Calculated properties

## interstitial H in amorphous InGaZnO4 (cooled at 3 K/ps), mean over samples
HISS + transition-state theory with r2SCAN prefactors results
remark: a learned potential made the glass; the activation energy is too high, to judge by measurements
common logarithm of the defect's diffusion coefficient in cm² s⁻¹, charge state +1, 100 °C: -18.3
common logarithm of the defect's diffusion coefficient in cm² s⁻¹, charge state +1, 200 °C: -14.8
common logarithm of the defect's diffusion coefficient in cm² s⁻¹, charge state +1, 300 °C: -12.5